DFT results

According to transition-state theory on rev-vdW-DF2//r²SCAN+rVV10, the etch step *Ti + *OH + HCl(g) → *Ti-Cl + H2O(g) (HCl turning OH into H2O, with its Cl going to Ti; once the site has reacted with 1 HCl) on clean TiO2-terminated (001) surface of tetragonal SrTiO3 (1.21 nm² supercell) (remark: not checked against measurements; a barrierless path may exist; the barrier may be largely the molecule's release from another site; the products lie above the transition state) has a log10 k (k in s⁻¹) at 25 °C, starting from the adsorbed state of 6.0, a log10 k (k in s⁻¹) at 250 °C, starting from the adsorbed state of 9.1 and a log10 k (k in s⁻¹) at 600 °C, starting from the adsorbed state of 10.7.
At the transition-state theory on ωB97M-V//r²SCAN+rVV10 level, the reaction Ge2H6(g) + H* → GeH3* + GeH4(g) (exchange with a surface group; the molecule's Ge atom gives one of its own H atoms to the leaving group, and takes the surface's) at a surface Si atom on H-covered Si(001)-2×1 (2.36 nm² cell) (remark: not checked against measurements; a lower path may exist) shows a log10 k (s⁻¹) for barrier crossing from the adsorbed state, 800 °C of 4.5 and a log10 k (s⁻¹) for barrier crossing from the adsorbed state, 1000 °C of 5.9.
At the transition-state theory on r²SCAN+rVV10 level, the reaction OMe* + H* → MeOH (ligand's removal by adsorbed hydrogen; following MeOH → OMe* + H*) on bare Ru(0001) (1.01 nm² cell) (remark: not checked against measurements) shows a log10 k (k in s⁻¹) at 100 °C of -6.4, a log10 k (k in s⁻¹) at 200 °C of -2.2, a log10 k (k in s⁻¹) at 300 °C of 0.6 and a log10 k (k in s⁻¹) at 400 °C of 2.6.
At the transition-state theory on RPBE//r²SCAN+rVV10 level, the etch step *ReO2 + *O → ReO3(g) (the Re is an adatom, and takes O from the terrace) on Re(0001) with 8.6 O/nm² on the terrace (1.05 nm² supercell) (remark: not checked against measurements; a higher saddle may lie on the way; the products lie above the transition state) shows a log10 k for crossing the barrier at 25 °C (k in s⁻¹) of -1.9, a log10 k for crossing the barrier at 250 °C (k in s⁻¹) of 4.6 and a log10 k for crossing the barrier at 600 °C (k in s⁻¹) of 8.1.
According to transition-state theory on HSE06-D3(BJ)//r²SCAN+rVV10, the reaction O-H* + SiH(NMe2)3 → O-Si(NMe2)3* + H2 (first ligand exchange) on SiO2 (amorphous, OH coverage 4.1 nm⁻²) (cell area 1.45 nm²) (remark: r2SCAN+rVV10 missed its lab check on barriers; one patch of a glass that a learned potential made) has a log10 k for the surface reaction of the adsorbed reactant (k in s⁻¹, 100 °C) of -10.7, a log10 k for the surface reaction of the adsorbed reactant (k in s⁻¹, 200 °C) of -5.6, a log10 k for the surface reaction of the adsorbed reactant (k in s⁻¹, 300 °C) of -2.3 and a log10 k for the surface reaction of the adsorbed reactant (k in s⁻¹, 400 °C) of 0.1.
At the transition-state theory on rev-vdW-DF2//r²SCAN+rVV10 level, the reaction SiH2Cl2(g) → SiH2Cl* + Cl* (dissociative adsorption; SiH2Cl goes to the P atom and Cl to the Si atom) at the two atoms of one dimer (bare Si and bare P) on H/Si(001)-(2×1), H-covered everywhere but the reaction site (2.36 nm² supercell) (remark: r2SCAN+rVV10 missed its lab check on barriers; a barrierless path may exist) shows a log10 k (s⁻¹) for barrier crossing from the adsorbed state, 800 °C of 7.8 and a log10 k (s⁻¹) for barrier crossing from the adsorbed state, 1000 °C of 8.5.
At the transition-state theory on ωB97M-V//r²SCAN+rVV10 level, the ligand transfer O* + BF3 → O-BF2* + F*, which hands F to a top In atom (originally bonded to 5 O) on clean In2O3(111), bixbyite (D5_3) structure (1.78 nm² supercell) (remark: not checked against measurements; the ligand ends on another atom) shows a log10 k (k in s⁻¹) at 150 °C, starting from the adsorbed state of 7.8, a log10 k (k in s⁻¹) at 250 °C, starting from the adsorbed state of 9.0 and a log10 k (k in s⁻¹) at 350 °C, starting from the adsorbed state of 9.7.
At the transition-state theory on rev-vdW-DF2//r²SCAN+rVV10 level, the reaction H* + H* → H2(g) (recombinative desorption) at the two atoms of one dimer (Ga-H and P-H) on otherwise bare GaP(001)-(2×4) with surface heterodimers (2.36 nm² supercell) (remark: r2SCAN+rVV10 missed its lab check on barriers; a higher saddle may lie on the way; the surface rearranged as it relaxed) shows a log10 k (k in s⁻¹) at 400 °C of 3.8, a log10 k (k in s⁻¹) at 550 °C of 5.5 and a log10 k (k in s⁻¹) at 700 °C of 6.7.
According to transition-state theory on RPBE//r²SCAN+rVV10, the reaction Ge (second layer) + Si (top layer) → Ge (top layer) + Si (second layer) (direct exchange between the top two layers; the two bonded atoms swap places directly, with no adatom or vacancy to help) on 2×1-reconstructed clean Si(001) surface at +3.0% biaxial in-plane strain (2.51 nm² supercell) (remark: not checked against measurements; a bare dimer is flat rather than buckled in some state; a higher saddle may lie on the way; a structure isn't fully relaxed; on this stretched face a flat dimer may be lower; other bonds change too) has a log10 k (k in s⁻¹) at 400 °C of 2.2, a log10 k (k in s⁻¹) at 600 °C of 4.8, a log10 k (k in s⁻¹) at 800 °C of 6.4 and a log10 k (k in s⁻¹) at 1000 °C of 7.5.
At the transition-state theory on r²SCAN+rVV10 level, the etch step *PtF3 + *F → PtF4(g) (the Pt is an adatom, and takes F from the terrace) on Pt(111) with 3.7 F/nm² on the terrace (1.07 nm² supercell) (remark: not checked against measurements; its electronic state is in doubt; the products lie above the transition state) shows a log10 k for crossing the barrier at 25 °C (k in s⁻¹) of 2.0, a log10 k for crossing the barrier at 250 °C (k in s⁻¹) of 6.8 and a log10 k for crossing the barrier at 600 °C (k in s⁻¹) of 9.3.
According to transition-state theory on r²SCAN+rVV10, the etch step (*N)2(*NH)SiH + HF(g) + H2O(g) → (*N)2(*NH)SiF + H2(g) + H2O(g) (HF replacing H, with H2O as the proton's relay) on β-Si3N4(0001) surface with 6.0 NH2 groups and 6.0 NH groups per nm² (cell area 1.50 nm²) (remark: this method missed its lab check on barriers; a higher saddle may lie on the way) has a log₁₀ of the surface reaction rate constant k (s⁻¹) from the adsorbed state at 25 °C of -18.5, a log₁₀ of the surface reaction rate constant k (s⁻¹) from the adsorbed state at 250 °C of -5.2 and a log₁₀ of the surface reaction rate constant k (s⁻¹) from the adsorbed state at 600 °C of 1.9.
At the transition-state theory on RPBE//r²SCAN+rVV10 level, the etch step *IrO + *O → IrO2(g) (the Ir is an adatom, and takes O from the terrace) on Ir(111) with 8.8 O/nm² on the terrace (1.02 nm² supercell) (remark: not checked against measurements; a higher saddle may lie on the way; the products lie above the transition state) shows a log10 k for crossing the barrier at 25 °C (k in s⁻¹) of 9.6, a log10 k for crossing the barrier at 250 °C (k in s⁻¹) of 11.0 and a log10 k for crossing the barrier at 600 °C (k in s⁻¹) of 11.7.
At the transition-state theory on HSE06-D3(BJ)//r²SCAN+rVV10 level, the reaction Cl* + H* → HCl(g) (recombinative desorption) at neighbouring atoms of two dimers in one row (Si-Cl and Si-H) on otherwise hydrogen-terminated silicon (001)-2×1 surface in which the first atom shares its dimer with one carbon atom (2.36 nm² supercell) (remark: r2SCAN+rVV10 missed its lab check on barriers; a state with two lone dangling bonds may have a lower, spin-polarized form; the saddle may be that of another motion) shows a log10 k (k in s⁻¹) at 400 °C of -8.9, a log10 k (k in s⁻¹) at 600 °C of -3.4, a log10 k (k in s⁻¹) at 800 °C of 0.1 and a log10 k (k in s⁻¹) at 1000 °C of 2.4.
At the transition-state theory on ωB97M-V//r²SCAN+rVV10 level, the reaction O-H* + O-Hf(NMe2)3* → (O)2Hf(NMe2)2* + HNMe2 (later ligand exchange; following O-H* + Hf(NMe2)4 → O-Hf(NMe2)3* + HNMe2; the grafted Hf is bonded to one O and two OH of the surface) on hydroxylated hexagonal La2O3(0001) with a surface OH concentration of 10.0 × 10¹⁴ cm⁻² (1.20 nm² supercell) (remark: r2SCAN+rVV10 missed its lab check on barriers) shows a log10 k (k in s⁻¹) at 100 °C of 8.9, a log10 k (k in s⁻¹) at 200 °C of 9.7, a log10 k (k in s⁻¹) at 300 °C of 10.3 and a log10 k (k in s⁻¹) at 400 °C of 10.6.
At the transition-state theory on rev-vdW-DF2//r²SCAN+rVV10 level, the reaction HfCl4 → HfCl3* + Cl* (dissociative adsorption) on uncovered Co(0001) surface (0.84 nm² supercell) (remark: r2SCAN+rVV10 missed its lab check on barriers) shows a log10 k (s⁻¹) for barrier crossing from the adsorbed state, 100 °C of 10.7, a log10 k (s⁻¹) for barrier crossing from the adsorbed state, 200 °C of 11.0, a log10 k (s⁻¹) for barrier crossing from the adsorbed state, 300 °C of 11.2 and a log10 k (s⁻¹) for barrier crossing from the adsorbed state, 400 °C of 11.4.
At the transition-state theory on RPBE//r²SCAN+rVV10 level, the etch step *MoF + *F → MoF2(g) (the Mo is an adatom, and takes F from the terrace) on Mo(110) with 0.9 F/nm² on the terrace (1.12 nm² supercell) (remark: not checked against measurements; a higher saddle may lie on the way; the products lie above the transition state) shows a log10 k for crossing the barrier at 25 °C (k in s⁻¹) of 2.6, a log10 k for crossing the barrier at 250 °C (k in s⁻¹) of 7.0 and a log10 k for crossing the barrier at 600 °C (k in s⁻¹) of 9.4.
According to transition-state theory on rev-vdW-DF2//r²SCAN+rVV10, the reaction O-H* + (O)2Hf(NMe2)2* → (O)3Hf(NMe2)* + HNMe2 (later ligand exchange; following O-H* + Hf(NMe2)4 → O-Hf(NMe2)3* + HNMe2 and then O-H* + O-Hf(NMe2)3* → (O)2Hf(NMe2)2* + HNMe2; the grafted Hf is bonded to four O of the surface) on hydroxylated m-HfO2(-111) (2.3 terminal OH nm⁻², 2.3 bridging OH nm⁻²) (1.31 nm² supercell) (remark: r2SCAN+rVV10 missed its lab check on barriers; may be largely strain; the products lie above the transition state) has a log10 k (s⁻¹) for barrier crossing from the initial state of the path, 100 °C of 4.1, a log10 k (s⁻¹) for barrier crossing from the initial state of the path, 200 °C of 5.9, a log10 k (s⁻¹) for barrier crossing from the initial state of the path, 300 °C of 7.0 and a log10 k (s⁻¹) for barrier crossing from the initial state of the path, 400 °C of 7.8.
According to transition-state theory on HSE06-D3(BJ)//r²SCAN+rVV10, the etch step *TiF + *O + HF(g) + H2O(g) → *TiF-F + *O-H + H2O(g) (HF splitting its H-F bond over TiF and O, with H2O as the proton's relay) on fluorinated anatase TiO2(001), with 4.7 terminal F per nm² (1.28 nm² cell) (remark: not checked against measurements; a barrierless path may exist; a higher saddle may lie on the way; the products lie above the transition state; the saddle covers only a later part of the step) has a log₁₀ k at 25 °C (k in s⁻¹, from the initial state) of 11.0, a log₁₀ k at 250 °C (k in s⁻¹, from the initial state) of 11.6 and a log₁₀ k at 600 °C (k in s⁻¹, from the initial state) of 11.8.
According to transition-state theory on HSE06-D3(BJ)//r²SCAN+rVV10, the reaction C (adatom) + Ge (top layer) → C (top layer) + Ge (adatom) (an adatom's exchange into the top layer) on clean germanium-terminated silicon (001) surface, 2×1 (2.36 nm² supercell) (remark: not checked against measurements) has a log10 k (k in s⁻¹) at 400 °C of 7.0, a log10 k (k in s⁻¹) at 600 °C of 8.3, a log10 k (k in s⁻¹) at 800 °C of 9.1 and a log10 k (k in s⁻¹) at 1000 °C of 9.7.
At the transition-state theory on rev-vdW-DF2//r²SCAN+rVV10 level, the reaction HfCl4 → HfCl3* + Cl* (dissociative adsorption) on uncovered Rh(111) surface (0.99 nm² supercell) (remark: r2SCAN+rVV10 missed its lab check on barriers; its electronic state is in doubt; r2SCAN+rVV10's magnetism here may be an artefact) shows a log10 k (s⁻¹) for barrier crossing from the adsorbed state, 100 °C of 10.6, a log10 k (s⁻¹) for barrier crossing from the adsorbed state, 200 °C of 11.0, a log10 k (s⁻¹) for barrier crossing from the adsorbed state, 300 °C of 11.3 and a log10 k (s⁻¹) for barrier crossing from the adsorbed state, 400 °C of 11.5.
At the transition-state theory on HSE06-D3(BJ)//r²SCAN+rVV10 level, the reaction SiH2Cl2(g) → SiHCl2* + H* (dissociative adsorption) at the two atoms of one dimer (bare Si and bare Si) on Si0.75Ge0.25 (001) 2x1, clean, fully strained to Si, in-plane strain −1.0% (2.36 nm² supercell) (remark: r2SCAN+rVV10 missed its lab check on barriers; one random arrangement of the alloy) shows a log10 k (s⁻¹) for barrier crossing from the adsorbed state, 800 °C of 10.6 and a log10 k (s⁻¹) for barrier crossing from the adsorbed state, 1000 °C of 10.8.
According to transition-state theory on rev-vdW-DF2//r²SCAN+rVV10, the etch step *WO2 + *F → WO2F(g) (the W is an adatom, and takes F from the terrace) on W(110) with 8.0 F/nm² on the terrace (1.13 nm² supercell) (remark: not checked against measurements; a higher saddle may lie on the way; the products lie above the transition state) has a log10 k for crossing the barrier at 25 °C (k in s⁻¹) of -3.2, a log10 k for crossing the barrier at 250 °C (k in s⁻¹) of 3.7 and a log10 k for crossing the barrier at 600 °C (k in s⁻¹) of 7.3.
At the transition-state theory on ωB97M-V//r²SCAN+rVV10 level, the reaction H* + H* → H2(g) (recombinative desorption) at two bonded surface atoms (Ga-H and N-H) on otherwise clean (10-10)-oriented Al0.5Ga0.5N surface (1.27 nm² supercell) (remark: r2SCAN+rVV10 missed its lab check on barriers; one random arrangement of the alloy) shows a log10 k (k in s⁻¹) at 700 °C of 0.3, a log10 k (k in s⁻¹) at 900 °C of 2.5 and a log10 k (k in s⁻¹) at 1100 °C of 4.1.
At the transition-state theory on rev-vdW-DF2//r²SCAN+rVV10 level, the reaction N-H* + SiMe3(NMe2) → N-SiMe3* + HNMe2 (first ligand exchange) on GaN(10-10) with NH2 on every surface Ga and H on every surface N, one per atom (0.99 nm² supercell) (remark: r2SCAN+rVV10 missed its lab check on barriers) shows a log10 k (s⁻¹) for barrier crossing from the adsorbed state, 100 °C of -9.5, a log10 k (s⁻¹) for barrier crossing from the adsorbed state, 200 °C of -4.8, a log10 k (s⁻¹) for barrier crossing from the adsorbed state, 300 °C of -1.7 and a log10 k (s⁻¹) for barrier crossing from the adsorbed state, 400 °C of 0.4.
According to transition-state theory on r²SCAN+rVV10, the reaction H* + H* → H2(g) (recombinative desorption) at the two atoms of one dimer (Si-H and Si-H) on hydrogen-terminated Si(001)-2×1 surface with one gallium atom on the nearest equivalent top-layer site that is not bonded to the reacting site (hydrogen-free gallium atom, 2.36 nm² lateral cell) (remark: this method missed its lab check on barriers) has a log10 k (k in s⁻¹) at 400 °C of -6.1, a log10 k (k in s⁻¹) at 600 °C of -1.6, a log10 k (k in s⁻¹) at 800 °C of 1.2 and a log10 k (k in s⁻¹) at 1000 °C of 3.2.
According to transition-state theory on RPBE//r²SCAN+rVV10, the reaction Cl* + H* → HCl(g) (recombinative desorption) at the two atoms of one dimer (Ge-Cl and Ge-H) on pseudomorphic Ge0.875Sn0.125(001)-2×1 on the Ge lattice (−1.9% strain), with co-adsorbed H on sites surrounding the reaction site (2.56 nm² supercell) (remark: r2SCAN+rVV10 missed its lab check on barriers; one random arrangement of the alloy; the products lie above the transition state) has a log10 k (k in s⁻¹) at 300 °C of 0.5, a log10 k (k in s⁻¹) at 400 °C of 2.4 and a log10 k (k in s⁻¹) at 500 °C of 3.8.
At the transition-state theory on HSE06-D3(BJ)//r²SCAN+rVV10 level, the reaction SiH2* → Si* + H2(g) (elimination from an adsorbed fragment; the group's H leaves with one of its own H atoms) bridging neighbouring atoms of two dimers in one row (Ge and Ge) on H/Ge(001)-(2×1), H-covered everywhere but the reaction site (2.56 nm² supercell) (remark: not checked against measurements) shows a log10 k (k in s⁻¹) at 300 °C of -3.3, a log10 k (k in s⁻¹) at 400 °C of -0.7 and a log10 k (k in s⁻¹) at 500 °C of 1.1.
At the transition-state theory on rev-vdW-DF2//r²SCAN+rVV10 level, the reaction Sn (second layer) + Si (top layer) → Sn (top layer) + Si (second layer) (direct exchange between the top two layers; the two bonded atoms swap places directly, with no adatom or vacancy to help) on H-terminated Si(001)-(2×1) under −3.0% biaxial strain (2.22 nm² supercell) (remark: not checked against measurements) shows a log10 k (k in s⁻¹) at 400 °C of -1.6, a log10 k (k in s⁻¹) at 600 °C of 1.9, a log10 k (k in s⁻¹) at 800 °C of 4.2 and a log10 k (k in s⁻¹) at 1000 °C of 5.7.
At the transition-state theory on ωB97M-V//r²SCAN+rVV10 level, the reaction H* + H* → H2(g) (recombinative desorption) at two bonded surface atoms (Ga-H and N-H) on otherwise clean GaN(10-10), with one Al atom in the nearest like top site that isn't bonded to the site (1.32 nm² supercell) (remark: r2SCAN+rVV10 missed its lab check on barriers) shows a log10 k (k in s⁻¹) at 700 °C of 0.1, a log10 k (k in s⁻¹) at 900 °C of 2.4 and a log10 k (k in s⁻¹) at 1100 °C of 4.0.
According to transition-state theory on ωB97M-V//r²SCAN+rVV10, the reaction O-H* + SiMe3(NMe2) → O-SiMe3* + HNMe2 (first ligand exchange) on hydroxylated α-Al2O3(0001), with 5.1 terminal OH and 5.1 bridging OH per nm² (1.37 nm² supercell) (remark: r2SCAN+rVV10 missed its lab check on barriers) has a log10 k (s⁻¹) for barrier crossing from the adsorbed state, 100 °C of 2.5, a log10 k (s⁻¹) for barrier crossing from the adsorbed state, 200 °C of 4.6, a log10 k (s⁻¹) for barrier crossing from the adsorbed state, 300 °C of 6.0 and a log10 k (s⁻¹) for barrier crossing from the adsorbed state, 400 °C of 7.0.
At the transition-state theory on rev-vdW-DF2//r²SCAN+rVV10 level, the reaction H* + H* → H2(g) (recombinative desorption) at two bonded surface atoms (Ga-H and P-H) on otherwise clean (110)-oriented In0.5Ga0.5P surface (1.36 nm² supercell) (remark: r2SCAN+rVV10 missed its lab check on barriers; a higher saddle may lie on the way; one random arrangement of the alloy) shows a log10 k (k in s⁻¹) at 400 °C of 2.2, a log10 k (k in s⁻¹) at 550 °C of 4.2 and a log10 k (k in s⁻¹) at 700 °C of 5.6.
According to transition-state theory on r²SCAN+rVV10, the reaction N-H* + Sn(NMe2)4 → N-Sn(NMe2)3* + HNMe2 (first ligand exchange) on AlN(10-10) with NH2 on every surface Al and H on every surface N, one per atom (0.93 nm² supercell) (remark: this method missed its lab check on barriers; a higher saddle may lie on the way; a lower path may exist; crowded by its periodic images) has a log10 k (s⁻¹) for barrier crossing from the adsorbed state, 100 °C of 3.5, a log10 k (s⁻¹) for barrier crossing from the adsorbed state, 200 °C of 5.5, a log10 k (s⁻¹) for barrier crossing from the adsorbed state, 300 °C of 6.7 and a log10 k (s⁻¹) for barrier crossing from the adsorbed state, 400 °C of 7.6.